Calculated properties

| Crystal | Symmetry | Functional | T_MFA [K] | Curie-Weiss temperature θ_CW [K] |
|---|---|---|---|---|
| FrCrN2 | Fd-3m | r2SCAN | 1590 | 1590 |